We ran r²SCAN on Hf2Co2Ag [P4/mbm] and found that its plasma frequency ω_p is 2.91 eV, its rms electron group velocity at E_F is 2.77 ×10⁵ m/s, its ρ_0λ product is 17.6 ×10⁻¹⁶ Ω m², its lowest plasma frequency ω_p is 2.91 eV, its largest principal value of ω_p is 2.93 eV and its ρ_0λ along the best axis is 17.5 ×10⁻¹⁶ Ω m². We ran r²SCAN on ordered TiGa₁.₅Al₀.₅ [Cmmm] and found that its plasma frequency ω_p is 3.70 eV, its rms electron group velocity at E_F is 4.77 ×10⁵ m/s, its ρ_0λ product is 18.4 ×10⁻¹⁶ Ω m², its lowest plasma frequency ω_p is 3.08 eV, its largest principal value of ω_p is 4.19 eV and its ρ_0λ along the best axis is 14.0 ×10⁻¹⁶ Ω m². We ran r²SCAN on GaPtMn [P-62m] and found that its plasma frequency ω_p is 4.17 eV, its rms electron group velocity at E_F is 4.92 ×10⁵ m/s, its ρ_0λ product is 17.1 ×10⁻¹⁶ Ω m², its lowest plasma frequency ω_p is 4.06 eV, its largest principal value of ω_p is 4.22 eV and its ρ_0λ along the best axis is 14.7 ×10⁻¹⁶ Ω m². We ran r²SCAN on Ti₆MgS₁₂ [C2/m] and found that its plasma frequency ω_p is 2.28 eV, its rms electron group velocity at E_F is 2.89 ×10⁵ m/s, its ρ_0λ product is 29.0 ×10⁻¹⁶ Ω m², its lowest plasma frequency ω_p is 0.91 eV, its largest principal value of ω_p is 2.84 eV and its ρ_0λ along the best axis is 19.2 ×10⁻¹⁶ Ω m².